Relaxed structures from a DFT study of Zn on Al's site near the interface of amorphous Al2O3 on amorphous In3GaZn2O8

They can include metastable forms and reference structures, such as a clean host or a free molecule. Learned potentials proposed many of the starting structures, and made any amorphous part.

A periodic cell (Al51Ga10In30O158Zn21, net moment 1 μB), relaxed in r2SCAN:
270
Lattice="11 0 0 0 11 0 0 0 26.1985" pbc="T T T"
O 7.536 9.47 0.248
O 0.327 10.064 0.213
In 8.253 3.518 0.382
In 2.545 3.729 0.649
O 5.546 7.16 0.657
Zn 6.934 0.243 0.783
Zn 3.599 0.32 0.761
O 9.21 5.178 1.04
Ga 5.725 5.261 1.06
In 3.46 7.437 1.109
In 9.399 9.111 1.063
O 5.958 3.188 1.159
O 1.308 7.729 1.169
O 3.843 5.206 1.428
In 0.074 6.029 1.411
Zn 0.046 2.385 1.633
O 9.176 2.234 1.707
O 3.264 9.666 1.742
O 3.286 2.013 1.915
Zn 1.326 9.713 1.962
O 1.043 3.935 2.287
O 5.861 0.098 2.412
O 9.433 7.495 2.396
O 0.856 0.767 2.604
O 8.862 10.521 2.56
Zn 8.447 5.725 2.741
In 5.321 2.105 2.792
O 6.512 5.616 2.776
O 3.916 7.244 3.18
Zn 4.097 5.167 3.429
Ga 2.347 1.522 3.478
Zn 8.863 2.718 3.523
Ga 10.312 0.06 3.553
O 0.548 6.478 3.61
O 0.241 9.413 3.639
In 4.253 9.433 3.572
O 7.149 1.965 3.936
O 9.434 4.486 4.036
Ga 10.179 7.719 4.103
In 7.256 10.669 4.087
O 4.686 3.505 4.218
O 3.604 0.382 4.27
In 0.631 4.409 4.324
Zn 2.285 7.097 4.293
O 6.113 8.925 4.256
O 10.02 1.491 4.635
In 6.389 6.874 4.573
O 2.624 5.26 4.84
O 1.767 2.54 4.908
O 8.52 7.099 4.983
O 2.905 8.714 5.211
Zn 1.139 9.462 5.402
O 8.878 10.102 5.474
In 6.313 2.892 5.623
O 6.838 4.983 5.69
O 10.84 8.043 5.883
Zn 4.386 0.475 6.031
O 6.481 0.52 6.017
In 8.943 4.986 6.074
In 3.139 3.853 6.2
O 5.082 6.861 6.23
In 8.975 0.985 6.403
O 0.105 4.772 6.352
Zn 1.173 1.542 6.51
O 4.525 2.338 6.621
O 8.148 2.957 6.751
In 8.882 8.387 6.818
O 1.099 10.651 6.878
Zn 0.369 6.534 7.084
In 3.864 8.236 7.091
Zn 5.836 5.467 7.322
O 10.533 2.033 7.416
O 9.351 6.425 7.636
O 4.34 10.266 7.556
O 2.088 2.779 7.749
O 1.758 7.747 7.86
O 7.136 8.711 7.885
In 6.443 10.743 8.033
O 4.141 4.66 8.061
Ga 0.913 9.464 8.253
O 8.386 0.536 8.372
In 4.009 2.494 8.704
O 10.156 9.133 8.776
O 5.99 1.715 8.943
In 7.808 2.799 8.889
O 6.81 4.833 8.901
In 0.38 3.135 9.074
O 4.369 7.97 9.168
Zn 8.633 5.611 9.266
O 9.49 3.897 9.533
O 0.031 1.16 9.841
Zn 2.23 7.469 9.813
In 6.544 8.086 9.796
O 3.361 0.965 9.932
O 1.835 9.584 9.853
In 3.986 10.003 9.877
In 4.76 5.198 10.035
In 9.312 0.101 10.177
O 6.113 10.129 10.16
Ga 10.121 8.075 10.349
O 1.777 3.82 10.41
O 8.471 7.234 10.373
Zn 1.603 0.448 10.589
O 0.458 6.883 10.604
O 4.57 3.238 10.723
Zn 5.949 1.553 10.91
O 8.027 1.68 10.868
O 3.14 6.303 11.052
O 5.961 6.502 11.083
O 9.887 9.554 11.516
Ga 2.949 2.889 11.599
In 1.274 5.339 11.879
O 3.776 9.482 12.007
Zn 7.842 6.485 12.145
O 2.054 1.387 12.219
In 8.964 2.866 12.293
In 4.469 7.403 12.317
O 7.829 4.615 12.418
O 10.713 3.918 12.534
O 5.374 1.114 12.659
O 6.249 8.42 12.767
Zn 5.587 10.231 12.839
O 2.799 4.186 12.87
O 10.082 1.242 13.279
Ga 9.945 9.027 13.319
O 8.763 7.607 13.469
Ga 0.88 1.454 13.604
In 2.501 9.435 13.655
O 0.64 8.414 13.754
O 0.799 5.712 13.996
O 3.396 7.503 14.032
Ga 5.921 1.99 14.166
O 7.771 2.313 14.189
Al 10.958 4.22 14.247
Zn 7.292 4.378 14.231
O 5.448 3.749 14.32
Zn 3.699 4.448 14.454
O 1.431 10.982 14.548
In 7.159 8.384 14.651
O 6.387 10.365 14.695
O 0.975 2.878 14.759
O 9.444 9.935 14.865
Al 0.725 7.119 14.973
In 9.165 1.061 15.226
O 9.607 4.439 15.376
O 7.309 5.91 15.443
O 3.084 9.383 15.739
O 5.314 1.535 15.92
O 10.197 7.287 15.906
Al 3.636 7.641 15.888
O 4.051 5.79 15.953
O 5.584 7.725 16.017
Al 8.986 5.984 16.064
O 1.909 6.885 16.227
Al 6.177 0.024 16.291
O 3.033 3.541 16.299
Al 1.855 10.54 16.265
Al 9.766 8.991 16.363
Al 1.262 2.648 16.537
Al 5.763 5.911 16.462
O 10.427 2.05 16.703
Al 2.398 5.213 16.745
O 8.078 8.519 16.69
O 7.848 0.413 16.793
O 2.117 1.156 16.863
Al 4.606 2.879 16.895
O 0.313 9.755 16.936
O 0.709 4.337 17.062
O 5.766 4.215 17.218
Al 9.79 3.649 17.263
Al 6.533 8.312 17.545
O 5.501 9.879 17.45
O 8.89 5.235 17.674
O 8.054 2.924 17.772
O 3.825 7.78 17.901
O 6.586 6.456 18.033
Al 7.269 4.474 18.147
O 2.594 10.295 18.238
Al 7.926 1.278 18.329
O 4.248 2.074 18.419
Al 4.078 9.429 18.373
O 2.559 5.331 18.493
Al 2.594 1.178 18.685
Al 0.832 9.66 18.677
O 1.452 2.587 18.787
Al 2.685 6.995 18.986
O 10.222 3.53 19.128
Al 1.087 4.396 19.07
O 6.491 0.667 19.18
O 1.315 8.05 19.193
O 6.819 8.597 19.297
O 10.125 9.129 19.251
O 9.316 0.929 19.367
Al 10.883 1.886 19.5
O 0.046 5.805 19.452
O 0.754 0.227 19.57
Al 7.199 6.861 19.734
Al 5.087 1.611 19.948
O 7.469 4.769 19.901
Al 9.428 5.073 19.896
Al 10.642 7.483 19.917
O 8.91 6.847 20.062
O 4.519 9.415 20.166
Al 6.372 10.065 20.299
Al 9.464 10.395 20.255
O 3.366 0.948 20.377
O 3.41 6.832 20.581
O 1.816 4.342 20.906
O 5.916 6.454 20.915
O 5.885 2.897 20.971
O 7.961 10.259 21.088
O 0.417 1.936 21.26
Al 6.121 4.692 21.326
Al 4.802 7.827 21.323
O 5.561 0.43 21.393
Al 0.92 0.223 21.452
Al 3.784 10.563 21.473
O 9.819 4.661 21.601
O 0.128 7.481 21.633
O 2.076 9.885 21.565
Al 2.916 5.53 21.652
O 10.392 10.419 21.74
O 6.132 8.848 22.017
Al 1.344 3.123 22.084
O 4.335 4.616 22.227
Al 6.478 1.749 22.293
Al 1.683 8.187 22.397
Al 0.077 5.783 22.501
O 3.588 8.285 22.616
O 8.145 2.309 22.69
Al 7.542 9.607 22.668
O 7.161 4.872 22.842
O 1.847 6.325 22.812
O 2.734 2.428 23.004
Al 8.809 4.119 22.963
O 0.605 4.06 23.335
O 3.965 10.944 23.295
O 0.975 0.448 23.445
Al 10.425 10.01 23.434
Al 4.107 3.424 23.517
O 8.953 8.91 23.484
O 7.023 0.102 23.601
O 5.561 2.42 23.693
O 9.777 5.897 23.749
Al 2.619 0.87 23.878
O 0.725 8.832 23.873
O 4.965 6.435 24.139
Al 8.481 1.473 24.247
Al 6.516 5.76 24.249
Al 4.1 7.904 24.234
Al 5.388 10.798 24.35
Al 9.205 7.382 24.417
O 9.794 0.32 24.58
O 9.315 3.374 24.605
O 5.332 9.101 24.849
O 7.515 7.113 24.862
Al 0.045 3.841 24.965
O 3.968 3.39 25.304
Al 0.501 0.605 25.356
O 2.773 8.033 25.368
O 2.323 0.606 25.557
Al 5.653 2.595 25.595
O 6.559 4.599 25.589
Al 0.984 8.405 25.629
O 7.429 1.79 25.659
O 5.161 0.767 25.829
O 10.234 7.753 25.799
Al 6.502 8.205 25.843
O 0.44 2.326 25.871
O 0.983 4.946 25.983

A periodic cell (Al51Ga10In30O158Zn21, charge +1), relaxed in r2SCAN:
270
Lattice="11 0 0 0 11 0 0 0 26.1985" pbc="T T T"
O 0.323 10.066 0.212
O 7.534 9.476 0.252
In 8.252 3.515 0.384
In 2.551 3.747 0.648
O 5.552 7.161 0.653
Zn 6.916 0.234 0.809
Zn 3.588 0.336 0.766
O 9.213 5.176 1.04
Ga 5.732 5.266 1.058
In 3.468 7.449 1.107
In 9.393 9.113 1.071
O 5.965 3.193 1.165
O 1.315 7.736 1.167
O 3.852 5.215 1.432
In 0.072 6.044 1.401
Zn 0.046 2.414 1.618
O 9.179 2.235 1.714
O 3.27 9.674 1.737
O 3.297 2.03 1.923
Zn 1.334 9.709 1.957
O 1.044 3.956 2.277
O 5.848 0.097 2.448
O 9.432 7.498 2.407
O 0.862 0.785 2.565
O 8.85 10.514 2.579
Zn 8.452 5.725 2.74
In 5.33 2.118 2.802
O 6.512 5.619 2.787
O 3.933 7.267 3.176
Zn 4.128 5.184 3.426
Ga 10.327 0.089 3.504
Ga 2.338 1.529 3.469
Zn 8.87 2.719 3.533
O 0.559 6.503 3.606
O 0.246 9.437 3.64
In 4.28 9.455 3.562
O 7.159 1.967 3.943
O 9.432 4.49 4.036
Ga 10.189 7.732 4.11
In 7.266 10.687 4.141
O 4.707 3.517 4.241
O 3.545 0.363 4.282
In 0.642 4.434 4.307
Zn 2.298 7.118 4.277
O 6.127 8.925 4.278
O 10.044 1.49 4.615
In 6.412 6.88 4.578
O 2.647 5.281 4.817
O 1.78 2.561 4.9
O 8.534 7.11 5.005
O 2.92 8.716 5.225
Zn 1.161 9.496 5.393
In 6.323 2.851 5.647
O 8.839 10.147 5.572
O 6.852 4.979 5.726
O 10.842 8.086 5.893
Zn 4.324 0.47 6.04
O 6.362 0.502 5.99
In 8.968 4.969 6.084
In 3.163 3.861 6.155
O 5.094 6.848 6.246
O 0.121 4.843 6.306
In 9.158 1.016 6.473
Zn 1.178 1.603 6.525
O 4.509 2.342 6.631
O 8.143 2.932 6.769
In 8.882 8.387 6.833
O 1.104 10.682 6.88
Zn 0.386 6.564 7.068
In 3.863 8.23 7.098
Zn 5.837 5.456 7.324
O 10.606 2.112 7.426
O 4.31 10.263 7.59
O 9.36 6.414 7.658
O 2.104 2.843 7.753
O 1.767 7.76 7.869
O 7.127 8.704 7.902
In 6.447 10.74 7.988
O 4.16 4.682 8.071
Ga 0.918 9.472 8.24
O 8.38 0.542 8.385
In 3.999 2.5 8.702
O 10.163 9.141 8.787
O 5.964 1.693 8.929
In 7.795 2.757 8.891
O 6.798 4.823 8.903
In 0.335 3.038 9.132
O 4.361 7.967 9.192
Zn 8.642 5.581 9.268
O 9.436 3.854 9.658
Zn 2.243 7.471 9.816
In 6.537 8.1 9.812
O 1.828 9.597 9.856
In 3.972 10.035 9.856
O 3.297 0.999 9.951
In 4.776 5.188 10.06
In 9.278 0.06 10.19
O 10.942 1.224 10.188
O 6.095 10.145 10.16
Ga 10.13 8.053 10.341
O 1.771 3.765 10.427
O 8.471 7.216 10.367
O 0.479 6.875 10.607
Zn 1.562 0.413 10.659
O 4.585 3.224 10.718
Zn 5.94 1.516 10.904
O 7.971 1.638 10.888
O 3.15 6.288 11.058
O 5.975 6.501 11.116
O 9.864 9.513 11.521
Ga 2.966 2.82 11.588
In 1.304 5.316 11.873
O 3.777 9.492 12.009
Zn 7.85 6.486 12.139
In 9.036 2.852 12.174
O 2.111 1.333 12.288
In 4.464 7.41 12.317
O 7.909 4.62 12.438
O 10.724 3.949 12.534
O 5.32 1.116 12.659
O 6.238 8.46 12.767
Zn 5.547 10.244 12.846
O 2.842 4.144 12.858
O 10.078 1.27 13.295
Ga 9.941 9.009 13.317
O 8.739 7.595 13.474
Ga 0.881 1.44 13.621
O 0.634 8.393 13.74
In 2.485 9.441 13.654
O 0.85 5.687 14.01
O 3.389 7.507 14.025
Ga 5.909 1.991 14.152
O 7.756 2.319 14.168
O 5.472 3.777 14.244
Zn 7.351 4.33 14.24
Al 10.963 4.216 14.254
Zn 3.707 4.437 14.456
O 1.385 10.953 14.566
In 7.16 8.409 14.654
O 6.374 10.39 14.677
O 0.98 2.874 14.76
O 9.424 9.924 14.853
Al 0.733 7.107 14.966
In 9.155 1.068 15.218
O 9.594 4.438 15.356
O 7.301 5.883 15.424
O 3.091 9.388 15.726
O 5.3 1.555 15.906
O 4.048 5.789 15.934
O 10.194 7.279 15.885
Al 3.637 7.645 15.884
O 5.589 7.723 16
Al 8.977 5.983 16.054
O 1.911 6.894 16.229
Al 6.157 0.039 16.286
O 3.035 3.545 16.288
Al 1.853 10.531 16.274
Al 5.761 5.906 16.447
Al 9.768 8.984 16.353
Al 1.255 2.643 16.544
O 10.419 2.051 16.696
Al 2.389 5.215 16.737
O 8.078 8.508 16.682
O 7.833 0.419 16.777
O 2.117 1.151 16.86
Al 4.59 2.875 16.914
O 0.306 9.744 16.936
O 0.702 4.34 17.051
O 5.761 4.208 17.201
Al 9.782 3.646 17.266
O 5.497 9.877 17.434
Al 6.53 8.308 17.539
O 8.886 5.232 17.661
O 8.048 2.92 17.767
O 3.831 7.778 17.89
O 6.583 6.449 18.02
Al 7.262 4.472 18.138
O 2.59 10.282 18.225
Al 7.92 1.273 18.326
O 4.237 2.063 18.425
Al 4.081 9.427 18.371
O 2.555 5.33 18.484
Al 2.577 1.164 18.692
Al 0.828 9.653 18.677
O 1.443 2.586 18.768
Al 2.689 6.994 18.977
O 10.216 3.528 19.125
Al 1.089 4.39 19.07
O 6.484 0.659 19.174
O 1.31 8.04 19.184
O 6.816 8.591 19.289
O 10.124 9.127 19.253
O 9.316 0.921 19.356
Al 10.878 1.883 19.496
O 0.043 5.796 19.461
O 0.767 0.231 19.557
Al 7.193 6.854 19.727
O 7.466 4.766 19.893
Al 9.417 5.062 19.904
Al 10.636 7.48 19.905
Al 5.081 1.603 19.953
O 8.909 6.842 20.052
O 4.516 9.41 20.161
Al 6.367 10.056 20.304
Al 9.456 10.391 20.256
O 3.356 0.94 20.38
O 3.411 6.828 20.571
O 1.816 4.333 20.894
O 5.913 6.446 20.908
O 5.883 2.89 20.971
O 7.957 10.259 21.09
O 0.416 1.935 21.252
Al 6.114 4.686 21.328
Al 4.801 7.82 21.322
Al 0.924 0.222 21.449
O 5.554 0.423 21.391
Al 3.783 10.555 21.477
O 9.806 4.655 21.607
Al 2.917 5.522 21.636
O 0.125 7.471 21.626
O 2.073 9.876 21.557
O 10.396 10.413 21.732
O 6.132 8.844 22.006
Al 1.345 3.118 22.081
O 4.33 4.611 22.222
Al 6.473 1.739 22.297
Al 1.687 8.197 22.398
Al 0.066 5.768 22.509
O 3.587 8.282 22.613
O 8.14 2.301 22.691
Al 7.538 9.604 22.671
O 7.155 4.867 22.84
O 1.836 6.327 22.784
O 2.732 2.427 23.005
Al 8.792 4.097 22.961
O 0.608 4.065 23.328
O 3.961 10.94 23.298
O 0.974 0.442 23.437
Al 10.425 10.018 23.431
Al 4.106 3.422 23.519
O 8.955 8.912 23.482
O 7.016 0.102 23.6
O 5.557 2.413 23.695
O 9.783 5.904 23.757
Al 2.616 0.87 23.879
O 0.72 8.827 23.867
O 4.966 6.435 24.127
Al 6.518 5.761 24.248
Al 4.104 7.905 24.233
Al 8.474 1.467 24.253
Al 9.207 7.387 24.422
Al 5.384 10.802 24.358
O 9.794 0.323 24.577
O 9.311 3.376 24.601
O 5.336 9.102 24.846
O 7.516 7.117 24.858
Al 0.04 3.85 24.959
O 3.971 3.393 25.306
Al 0.495 0.61 25.36
O 2.772 8.032 25.36
O 2.316 0.612 25.557
Al 5.654 2.595 25.601
O 6.561 4.601 25.589
Al 0.984 8.409 25.627
O 7.426 1.788 25.666
O 5.159 0.767 25.84
O 10.234 7.755 25.807
Al 6.506 8.209 25.841
O 0.433 2.334 25.861
O 0.984 4.953 25.974

A periodic cell (Al51Ga10In30O158Zn21, charge -1), relaxed in r2SCAN:
270
Lattice="11 0 0 0 11 0 0 0 26.1985" pbc="T T T"
O 7.536 9.474 0.242
O 0.322 10.064 0.21
In 8.23 3.521 0.396
O 5.533 7.165 0.639
In 2.543 3.733 0.654
Zn 6.945 0.241 0.816
Zn 3.595 0.325 0.775
O 9.211 5.178 1.027
Ga 5.72 5.27 1.059
In 3.451 7.444 1.113
In 9.389 9.101 1.079
O 5.958 3.185 1.152
O 1.299 7.73 1.163
O 3.841 5.21 1.423
In 0.077 6.022 1.424
Zn 0.031 2.394 1.637
O 9.161 2.231 1.704
O 3.261 9.664 1.742
O 3.277 2.019 1.913
Zn 1.325 9.716 1.967
O 1.026 3.953 2.272
O 5.845 0.099 2.42
O 9.441 7.483 2.4
O 0.85 0.772 2.578
O 8.841 10.511 2.567
Zn 8.451 5.717 2.743
In 5.321 2.105 2.792
O 6.516 5.627 2.76
O 3.913 7.247 3.172
Zn 4.114 5.173 3.436
Ga 10.304 0.07 3.533
Ga 2.33 1.529 3.481
Zn 8.848 2.717 3.532
O 0.557 6.487 3.607
O 0.233 9.424 3.637
In 4.263 9.436 3.578
O 7.143 1.956 3.94
O 9.426 4.486 4.03
Ga 10.184 7.715 4.117
O 4.705 3.507 4.195
O 6.135 8.912 4.216
In 7.251 10.69 4.152
O 3.549 0.36 4.271
In 0.634 4.41 4.32
Zn 2.292 7.097 4.304
O 10.018 1.498 4.599
In 6.412 6.875 4.588
O 2.642 5.262 4.83
O 1.76 2.559 4.896
O 8.532 7.122 4.993
O 2.915 8.707 5.214
Zn 1.153 9.481 5.396
In 6.287 2.871 5.632
O 8.853 10.159 5.551
O 6.849 4.987 5.681
O 10.839 8.073 5.89
Zn 4.302 0.485 6.05
O 6.34 0.485 5.985
In 8.954 4.94 6.097
In 3.095 3.889 6.244
O 5.093 6.873 6.237
O 0.114 4.837 6.305
In 9.137 1.038 6.481
Zn 1.169 1.57 6.54
O 4.485 2.361 6.611
O 8.087 2.933 6.762
In 8.882 8.393 6.836
O 1.163 10.642 6.886
Zn 0.363 6.553 7.086
In 3.86 8.231 7.107
Zn 5.842 5.46 7.316
O 10.585 2.057 7.441
O 4.299 10.266 7.587
O 9.342 6.405 7.651
O 2.102 2.804 7.773
O 1.763 7.736 7.867
O 7.122 8.704 7.891
In 6.429 10.741 7.997
O 4.142 4.687 8.069
Ga 0.921 9.455 8.245
O 8.358 0.525 8.392
In 3.984 2.491 8.708
O 10.161 9.12 8.771
O 5.948 1.694 8.932
In 7.776 2.769 8.893
O 6.797 4.823 8.908
In 0.318 2.985 9.117
O 4.356 7.973 9.19
Zn 8.633 5.57 9.28
O 9.43 3.841 9.662
Zn 2.231 7.462 9.822
In 6.529 8.09 9.805
O 1.817 9.575 9.863
In 3.964 10.029 9.869
O 3.291 0.982 9.957
In 4.772 5.183 10.042
In 9.259 0.075 10.205
O 6.091 10.131 10.159
O 10.927 1.217 10.251
Ga 10.114 8.051 10.339
O 1.74 3.75 10.418
O 8.46 7.215 10.368
O 0.458 6.87 10.611
Zn 1.556 0.399 10.671
O 4.566 3.225 10.725
Zn 5.92 1.552 10.919
O 7.95 1.644 10.895
O 3.137 6.282 11.055
O 5.955 6.499 11.099
O 9.848 9.506 11.524
Ga 2.937 2.829 11.587
In 1.282 5.301 11.861
O 3.75 9.48 12.007
Zn 7.837 6.455 12.134
In 9.012 2.876 12.174
O 2.123 1.326 12.305
In 4.45 7.409 12.309
O 7.832 4.59 12.418
O 10.711 3.948 12.544
O 5.329 1.115 12.675
O 6.229 8.435 12.761
Zn 5.564 10.239 12.835
O 2.802 4.149 12.853
O 10.072 1.279 13.299
Ga 9.928 8.988 13.318
O 8.741 7.57 13.484
Ga 0.873 1.446 13.611
In 2.483 9.447 13.659
O 0.63 8.398 13.757
O 0.833 5.69 14.022
O 3.388 7.515 14.036
Ga 5.909 1.99 14.169
O 7.751 2.303 14.193
Zn 7.319 4.337 14.232
Al 10.955 4.215 14.255
O 5.445 3.751 14.367
Zn 3.686 4.43 14.438
In 7.142 8.38 14.64
O 1.379 10.96 14.573
O 6.375 10.355 14.699
O 0.968 2.872 14.768
O 9.427 9.921 14.853
Al 0.728 7.106 14.976
In 9.15 1.066 15.21
O 9.607 4.436 15.389
O 7.3 5.881 15.449
O 3.073 9.384 15.751
O 5.302 1.523 15.929
O 4.037 5.783 15.947
O 10.194 7.279 15.907
Al 3.627 7.638 15.884
O 5.576 7.713 16.014
Al 8.975 5.984 16.066
O 1.903 6.888 16.244
Al 6.172 0.018 16.291
O 3.023 3.533 16.307
Al 1.833 10.533 16.272
Al 9.755 8.984 16.35
Al 1.252 2.642 16.538
Al 5.753 5.893 16.45
O 10.418 2.045 16.715
Al 2.395 5.209 16.743
O 8.071 8.502 16.689
O 7.845 0.404 16.793
O 2.104 1.148 16.873
Al 4.598 2.873 16.893
O 0.294 9.746 16.949
O 0.704 4.331 17.074
O 5.749 4.21 17.235
Al 9.783 3.647 17.26
Al 6.524 8.3 17.539
O 5.496 9.871 17.45
O 8.885 5.234 17.681
O 8.044 2.923 17.771
O 3.822 7.775 17.905
O 6.577 6.446 18.031
Al 7.258 4.474 18.145
Al 7.92 1.276 18.324
O 2.582 10.29 18.252
O 4.24 2.068 18.422
Al 4.069 9.426 18.368
O 2.554 5.327 18.494
Al 2.588 1.176 18.688
Al 0.82 9.655 18.685
O 1.446 2.582 18.799
Al 2.677 6.991 18.983
O 10.213 3.528 19.13
Al 1.079 4.393 19.065
O 6.485 0.663 19.178
O 1.306 8.045 19.197
O 6.811 8.589 19.294
O 10.117 9.125 19.268
O 9.305 0.931 19.371
Al 10.874 1.885 19.5
O 0.04 5.802 19.454
O 0.737 0.222 19.578
Al 7.189 6.855 19.73
Al 5.081 1.606 19.949
O 7.46 4.763 19.902
Al 9.419 5.069 19.89
Al 10.632 7.479 19.921
O 8.9 6.842 20.062
O 4.511 9.411 20.165
Al 6.364 10.059 20.293
Al 9.458 10.398 20.261
O 3.355 0.946 20.383
O 3.401 6.83 20.581
O 1.807 4.343 20.909
O 5.905 6.447 20.912
O 5.881 2.887 20.977
O 7.952 10.257 21.085
O 0.407 1.937 21.264
Al 6.115 4.685 21.325
Al 4.795 7.823 21.322
O 5.551 0.422 21.389
Al 0.911 0.224 21.458
Al 3.775 10.557 21.474
O 9.81 4.662 21.599
O 0.117 7.478 21.637
O 2.064 9.882 21.565
Al 2.908 5.528 21.652
O 10.38 10.425 21.749
O 6.127 8.839 22.012
Al 1.334 3.124 22.086
O 4.327 4.61 22.222
Al 6.476 1.732 22.301
Al 1.673 8.187 22.399
Al 0.069 5.782 22.501
O 3.58 8.289 22.613
O 8.141 2.312 22.69
Al 7.53 9.609 22.666
O 7.153 4.873 22.841
O 1.84 6.324 22.812
O 2.725 2.43 23.007
Al 8.802 4.124 22.963
O 0.592 4.061 23.336
O 3.957 10.945 23.295
O 0.972 0.447 23.447
Al 10.415 10.015 23.441
Al 4.103 3.421 23.517
O 8.943 8.915 23.484
O 7.004 0.106 23.587
O 5.554 2.416 23.692
O 9.764 5.899 23.746
Al 2.614 0.873 23.883
O 0.715 8.832 23.872
O 4.955 6.437 24.118
Al 6.506 5.765 24.246
Al 4.093 7.906 24.233
Al 8.496 1.505 24.258
Al 9.195 7.386 24.417
Al 5.38 10.802 24.353
O 9.791 0.33 24.581
O 9.307 3.371 24.603
O 5.327 9.103 24.841
O 7.504 7.12 24.854
Al 0.037 3.845 24.97
O 3.964 3.389 25.302
Al 0.498 0.606 25.366
O 2.765 8.036 25.363
O 2.32 0.61 25.561
Al 5.645 2.585 25.597
O 6.553 4.61 25.588
Al 0.974 8.407 25.631
O 7.423 1.79 25.657
O 5.153 0.766 25.831
O 10.221 7.762 25.795
Al 6.497 8.214 25.841
O 0.43 2.329 25.87
O 0.983 4.951 25.975
